At the r2SCAN level, NbSn2 [#180] shows a formation energy from the elements of -0.08 eV per atom.

According to r2SCAN, millerite (NiS) [R3m] has a density of 5.43 g/cm3, an atomization energy per atom of 4.26 eV per atom and a DOS(EF) of 0.377 per eV per atom. Experiment gives NiS (R3m) a density of 5.36 g/cm³ (millerite) and a cohesive energy of 4.12 eV per atom (millerite).

At the r²SCAN+rVV10 level, Hf2Te [#129] shows a formation energy from the elements of -0.58 eV per atom.

At the r2SCAN level, Ga7WSi8O28 [#1] shows a formation energy from the elements of -2.49 eV per atom.

At the r2SCAN level, Ti18Si36As [Cm] (no spin) shows a volume per atom of 14.4 Å³ per atom.

At the the study of a defect (r²SCAN, against HSE06's band edges) level, the Mg interstitial in CuInSnSe4 [#82] shows a defect formation energy E_f (EF at midgap, most favorable chemical potentials) of 0.76 eV and an interstitial formation energy at mid-gap (elemental reference) of -1.81 eV.

According to r²SCAN+rVV10, Tl2Ti4O9 [#12] has a depth of the in-gap state of the self-trapped hole of 1.68 eV and a hole self-trapping energy of 0.566 eV.

According to r²SCAN+rVV10, AgCuHgSiS4 [#7] (ISPIN = 1) has a volume per atom of 20.4 Å³ per atom.

At the r2SCAN level, the (11-20) surface of ErPd3Zn2 [P63/mmc] shows an E_surf of 1.38 J/m^2.

At the r2SCAN level, an InGaTe(001) slab [#11] shows a work function φ of 3.90 eV.

At the r2SCAN level, a CaNiSi(001) slab [#129] (ISPIN = 1) shows a work function φ of 2.21 eV.

According to r²SCAN+rVV10, an Y5Ge3N(11-22) slab [#193] has a work function φ of 3.31 eV.

At the r2SCAN level, Mo8Zn56F [#216] (ISPIN = 1) shows a formation energy from the elements of -0.03 eV per atom.

According to r2SCAN, Ho3CuSi2 [#62] (remark: 4f moments left out) has a net magnetic moment μ of 0.00 μ_B/atom.

According to r2SCAN, Co5Pt7 [#8] has a minimum site-exchange energy of two unlike atoms of -0.19 eV.

At the r2SCAN level, Sc4AsSe2 [#63] shows a bulk modulus of 86 GPa.

At the r²SCAN+rVV10 level, the (110) surface of Cu2BeGeTe4 [I-4] (remark: may be polar) shows an E_surf of 0.60 J/m^2.

According to r²SCAN+rVV10, Tl2SnAs2O6 [R-3m] has a bulk modulus of 66 GPa.

According to r2SCAN, the (110) surface of AgMgGaTe3 [I-42d] has an E_surf of 0.31 J/m^2.

At the r²SCAN+rVV10 level, Eu3Tl2 [#127] shows an average surface energy γ_avg of the Wulff particle of 0.789 J/m^2, a fraction of the Wulff shape covered by the predominant {hkl} family of 34 %, an equilibrium morphology flatness of 1.12, a Wulff shape elongation of 1, an equilibrium morphology sphericity of 0.96 and a formation energy E_f of 5 nm NPs of -0.247 eV per atom.

According to r²SCAN+rVV10, A15 Ta3Au [Pm-3n] has a calculated Eg of 0.00 eV. Experimentally, Ta3Au (Pm-3n) has a band gap of 0 eV (A15, a metal, no gap).

At the r2SCAN level, LuPtP [P-6m2] shows a net magnetic moment μ of 0.00 μ_B/atom.

At the r²SCAN+rVV10 level, Pd6S [P-31c] shows a volume per atom of 15.1 Å³ per atom.

According to a fit to the RPA's screening (on r²SCAN's bands), SrZn4O5 [#156] has a screening wave vector of 1.34 Å⁻¹.